DFT results

With rVV10, we obtain for MgGa2SnO6 (space group P-3m1) a bulk modulus of 91 GPa.
Calculations on CuAl3As2Se2 (space group P-4m2) with DFT-r2SCAN yield a bulk modulus of 74 GPa.
Calculations on monoclinic ordered In$_{0.5}$Ga$_{0.5}$Sb (space group Cm) with DFT-PBEsol yield a bulk modulus of 46 GPa.
With DFT-PBEsol, we obtain for tetragonal SrCu$_{2}$GeSi (space group I4mm) a bulk modulus of 89 GPa.